Simulation summary

We ran DFT (r2SCAN) on an O atom (bonded to 1 In and 2 Ga; 2.28 Å from the defect) at an O vacancy holding two H (charge +2; as one H on metal and a hydroxyl; the missing O was bonded to 1 In, 1 Ga and 2 Zn; nearest metals Ga at 1.8 Å, In at 2.1 Å, Zn at 2.4 Å, Zn at 2.5 Å and In at 3.5 Å) in a-InGaZnO4 obtained at a quenching rate of 270 K ps⁻¹ (remark: such values missed their lab check; a learned potential made the glass; the sign means little, as η is near 1) and found that its oxygen-17 quadrupolar coupling C_Q is 3.57 MHz and its EFG tensor asymmetry is 0.91.
When an O atom (of a hydroxyl; neighbours Ga at 1.87 Å (which has 4 O), Ga at 2.05 Å (5 O); H at 0.997 Å; 1.0 Å from the defect) at interstitial H (charge +1; as a hydroxyl; nearest metals Ga at 2.2 Å, Ga at 2.5 Å, Ga at 2.7 Å, In at 2.8 Å and Ga at 3.3 Å) in amorphous oxide with a metal composition of In:Ga:Zn = 2:2:1 is calculated with HSE06 on r²SCAN geometries (remark: such values missed their lab check; a learned potential made the glass; the sign means little, as η is near 1), the oxygen-17 quadrupolar coupling C_Q is 4.94 MHz and the EFG tensor asymmetry is 0.84.
We ran HSE06 on r²SCAN geometries on an O atom (bonded to 4 Zn; 2.87 Å from the defect) at an O vacancy holding one H (charge -1; as H on metal; the missing O was bonded to 1 In, 2 Ga and 1 Zn; nearest metals Ga at 1.7 Å, Ga at 1.7 Å, Zn at 1.9 Å, In at 2.6 Å and Ga at 3.2 Å) in amorphous oxide with a metal composition of In:Ga:Zn = 1:3:6 (remark: such values missed their lab check; a learned potential made the glass; metals trap two of the electrons, and in HSE06 such forms are almost never as stable as charge +1) and found that its oxygen-17 quadrupolar coupling C_Q is -1.18 MHz.
We ran HSE06 on r²SCAN geometries on an O atom (bonded to 3 In; 2.77 Å from the defect) at an O vacancy (charge 0; the missing O was bonded to 2 In and 2 Ga; nearest metals Ga at 1.5 Å, Ga at 1.9 Å, In at 2.4 Å, In at 2.5 Å and Zn at 3.5 Å) in amorphous oxide with a metal composition of In:Ga:Zn = 4:2:3 (remark: such values missed their lab check; a learned potential made the glass; it may ionize in a larger cell) and found that its oxygen-17 quadrupolar coupling C_Q is 5.06 MHz.
We ran LAK on r²SCAN geometries on an O atom (bonded to 2 In and 2 Zn at 1.95 to 2.14 Å) in amorphous oxide with a metal composition of In:Ga:Zn = 1:1:2 (defect-free, melt-quenched sample 1) (remark: such values missed their lab check; a learned potential made the glass) and found that its oxygen-17 quadrupolar coupling C_Q is -1.79 MHz.
When an O atom (bonded to 2 In and 2 Zn at 1.95 to 2.40 Å) in amorphous oxide with a metal composition of In:Ga:Zn = 1:1:4 (defect-free, melt-quenched sample 3) is calculated with DFT (r2SCAN) (remark: such values missed their lab check; a learned potential made the glass), the oxygen-17 quadrupolar coupling C_Q is -3.27 MHz and the EFG tensor asymmetry is 0.81.
When an O atom (bonded to 3 Ga; 2.68 Å from the defect) at an O vacancy holding two H (charge 0; as two H on metals; the missing O was bonded to 3 Ga; nearest metals Ga at 1.8 Å, Ga at 2.0 Å, Ga at 2.4 Å, Ga at 2.8 Å and Zn at 3.2 Å) in amorphous oxide with a metal composition of In:Ga:Zn = 1:4:1 is calculated with LAK on r²SCAN geometries (remark: such values missed their lab check; a learned potential made the glass), the oxygen-17 quadrupolar coupling C_Q is 4.79 MHz.
When an O atom (bonded to 2 In and 2 Zn; 3.68 Å from the defect) at interstitial H (charge +1; as a hydroxyl; nearest metals Ga at 2.5 Å, Zn at 2.6 Å, Zn at 2.6 Å, Zn at 2.7 Å and Zn at 2.7 Å) in amorphous oxide with a metal composition of In:Ga:Zn = 1:3:2 is calculated with DFT (r2SCAN) (remark: such values missed their lab check; a learned potential made the glass), the oxygen-17 quadrupolar coupling C_Q is 2.53 MHz and the EFG tensor asymmetry is 0.75.
When an O atom (bonded to 4 In; 3.36 Å from the defect) at interstitial H (charge -1; as a hydroxyl; nearest metals Zn at 2.4 Å, Ga at 2.9 Å, In at 2.9 Å, In at 2.9 Å and In at 3.0 Å) in amorphous oxide with a metal composition of In:Ga:Zn = 2:1:1 is calculated with DFT (r2SCAN) (remark: such values missed their lab check; a learned potential made the glass; it may ionize in a larger cell; metals trap two of the electrons, and in HSE06 such forms are almost never as stable as charge +1), the oxygen-17 quadrupolar coupling C_Q is 2.07 MHz and the EFG tensor asymmetry is 0.70.
When an O atom (bonded to 1 In and 3 Ga at 1.86 to 2.24 Å) in amorphous oxide with a metal composition of In:Ga:Zn = 2:1:2 (defect-free, melt-quenched sample 2) is calculated with DFT (r2SCAN) (remark: such values missed their lab check; a learned potential made the glass), the oxygen-17 quadrupolar coupling C_Q is -2.01 MHz and the EFG tensor asymmetry is 0.43.
When an O atom (bonded to 2 In and 2 Zn at 1.96 to 2.19 Å) in a-InZnO (In:Zn = 1:3) (defect-free, melt-quenched sample 3) is calculated with LAK on r²SCAN geometries (remark: such values missed their lab check; a learned potential made the glass), the oxygen-17 quadrupolar coupling C_Q is -1.79 MHz.
We ran HSE06 on r²SCAN geometries on an O atom (bonded to 2 In, 1 Ga and 1 Zn; 3.79 Å from the defect) at an O vacancy holding one H (charge -1; as H on metal; the missing O was bonded to 1 In and 2 Zn; nearest metals Zn at 1.9 Å, Zn at 2.2 Å, In at 2.4 Å, In at 2.8 Å and Zn at 3.1 Å) in amorphous oxide with a metal composition of In:Ga:Zn = 2:1:3 (remark: such values missed their lab check; a learned potential made the glass; it may ionize in a larger cell; metals trap two of the electrons, and in HSE06 such forms are almost never as stable as charge +1) and found that its oxygen-17 quadrupolar coupling C_Q is 3.41 MHz.
When an O atom (bonded to 3 In and 1 Ga at 2.11 to 2.26 Å) in amorphous In-Ga-Zn oxide (In:Ga:Zn = 3:1:2) (defect-free, quenched sample 2) is calculated with DFT (r2SCAN) (remark: such values missed their lab check; a learned potential made the glass; the sign means little, as η is near 1), the oxygen-17 quadrupolar coupling C_Q is -2.48 MHz and the EFG tensor asymmetry is 0.91.
When an O atom (bonded to 3 Ga at 1.85 to 2.06 Å) in amorphous In-Ga oxide (In:Ga = 1:5) (defect-free, quenched sample 2) is calculated with DFT (r2SCAN) (remark: such values missed their lab check; a learned potential made the glass), the oxygen-17 quadrupolar coupling C_Q is 3.24 MHz and the EFG tensor asymmetry is 0.77.
When an O atom (neighbours Zn at 1.96 Å (which has 4 O), Zn at 1.99 Å (4 O), In at 2.05 Å (5 O); 3.53 Å from the defect) at an O vacancy (charge 0; the missing O was bonded to 2 In and 1 Ga; nearest metals Ga at 1.5 Å, In at 1.8 Å, Zn at 3.2 Å, In at 3.3 Å and Zn at 3.4 Å) in amorphous In-Ga-Zn oxide (In:Ga:Zn = 5:1:6) is calculated with HSE06 on r²SCAN geometries (remark: such values missed their lab check; a learned potential made the glass; includes a lasting rearrangement of the glass; the sign means little, as η is near 1), the oxygen-17 quadrupolar coupling C_Q is -4.20 MHz and the EFG tensor asymmetry is 0.91.
When an O atom (bonded to 4 In at 2.15 to 2.24 Å) in a-InZnO (In:Zn = 5:1) (defect-free, melt-quenched sample 1) is calculated with DFT (r2SCAN) (remark: such values missed their lab check; a learned potential made the glass), the oxygen-17 quadrupolar coupling C_Q is 2.94 MHz and the EFG tensor asymmetry is 0.09.
We ran HSE06 on r²SCAN geometries on an O atom (bonded to 3 Ga; 2.63 Å from the defect) at interstitial H (charge -1; as H on metal; nearest metals Ga at 1.6 Å, Ga at 2.2 Å, Ga at 2.5 Å, Ga at 2.6 Å and Ga at 3.2 Å) in amorphous form of Ga2O3 (remark: such values missed their lab check; a learned potential made the glass; usually not the lowest form at this charge; includes a lasting rearrangement of the glass) and found that its oxygen-17 quadrupolar coupling C_Q is 5.48 MHz.
We ran DFT (r2SCAN) on an O atom (bonded to 1 In and 2 Ga; to 3 Ga without the defect; 3.03 Å from the defect) at interstitial H (charge +1; as a hydroxyl; nearest metals Ga at 2.4 Å, In at 2.7 Å, In at 2.8 Å, Ga at 3.1 Å and Ga at 3.3 Å) in a-InGaO (In:Ga = 1:1) (remark: such values missed their lab check; a learned potential made the glass) and found that its oxygen-17 quadrupolar coupling C_Q is 3.23 MHz and its EFG tensor asymmetry is 0.58.